[GGA-PBE] tetragonal HZO [No. 119] (remark: doubtful): hole mass (harmonic mean over directions) = 1.148 m_e
[rev-vdW-DF2] monoclinic GaB4N3As2 [No. 8]: hole mass (harmonic mean over directions) = 0.471 m_e